gallium monotelluride, neutral Te vacancy (V_Te) in a sheet, supercell of 36 atoms at an in-plane biaxial strain of +2.4%; hybrid DFT (HSE06) (remark: doubtful); CBM depth below vacuum: 4.5 eV
TlSe-type TlInTe2 [I4/mcm], (101) surface, 10.7 Å film; DFT (LDA); CBM depth below vacuum: 4.4 eV
(010) AlAs3GaIn surface [Cm], 4.1 Å slab; revPBE; CBM depth below vacuum: 3.3 eV
(010) ordered Sn0.5Ge0.5O2 surface [Cmmm], 13.1 Å slab; DFT (r2SCAN); CBM depth below vacuum: 6.4 eV
Bi2GeTe4 [R3m], nanosheet, layer count 1; DFT (LDA) (remark: doubtful); CBM depth below vacuum: 4.6 eV
B2AsSb [R3m], (11-20) surface, 7.2 Å film; HSE06@PBE; CBM depth below vacuum: 4.2 eV
In2Si2O7 [C2/m], (110) surface, 15.6 Å film; PBE0@PBE; CBM depth below vacuum: 4.1 eV
AlN [Fm-3m], (001) surface, 14.2 Å film; HSE06@PBE; CBM depth below vacuum: 1.1 eV; vs experimental value: AlN (wurtzite, P63mc): electron affinity = 1.9 eV (298 K)
ordered AlSe0.5S0.5, nanosheet; DFT (LDA); CBM depth below vacuum: 4.1 eV
Cl6Li2Re [R-3], nanosheet, 2L; PBE+D3(BJ); CBM depth below vacuum: 5.3 eV
BiSbSeTe2 [R3m], sheet, 1 layer; HSE06@PBE (remark: doubtful); CBM depth below vacuum: 4.1 eV
TiVO4 [Pmn21], (100) surface, 3.7 Å film; PBE+U (remark: doubtful: the result may owe much to the strain of another method's geometry); CBM depth below vacuum: 4.3 eV
HgMg3S2Te2 [P3m1], (11-20) surface, 6.5 Å film; DFT (PBEsol); CBM depth below vacuum: 3.5 eV
SnSiO4 [Pmn21], (100) surface, 7.4 Å film; HSE06@PBE; CBM depth below vacuum: 5.6 eV
(11-20) AlAsGa2Sb2 surface [P3m1], 6.4 Å slab; hybrid DFT (HSE06); CBM depth below vacuum: 4.5 eV
ordered GaSe0.625Te0.375, nanosheet; HSE06@PBE (remark: doubtful); CBM depth below vacuum: 3.6 eV
(100) ordered ZrSn0.5Si0.5O4 surface [I-4m2], 6.8 Å slab; HSE06@PBE; CBM depth below vacuum: 4.4 eV
Cd2SSe [P63mc], (10-10) surface, 7.3 Å film; DFT (r2SCAN); CBM depth below vacuum: 4.4 eV
(110) zinc-blende Si0.5Ge0.5 surface, 3.9 Å thick hydrogen-passivated film; PW91; CBM depth below vacuum: 2.9 eV
(11-20) ordered PbS0.5Se0.5 surface [R-3m], 8.6 Å slab; DFT (PBE); CBM depth below vacuum: 3.4 eV
boron nitride [P-6m2], nanosheet, 3L; r2SCAN+rVV10; CBM depth below vacuum: 1.1 eV; vs experimental value: BN (cubic, F-43m): electron affinity = -0.3 eV
(11-20) C2SiTi surface [P63mc], 8.0 Å slab; DFT (PBE); CBM depth below vacuum: 3.4 eV
zircon (ZrSiO4), (110)-oriented surface, 9.4 Å slab; DFT (PBE); CBM depth below vacuum: 3.6 eV
(110) zinc-blende aluminium arsenide surface, 8.1 Å slab; PBE+D4; CBM depth below vacuum: 4.2 eV; vs experimental value: AlAs (zincblende, F-43m): electron affinity = 3.5 eV (298 K)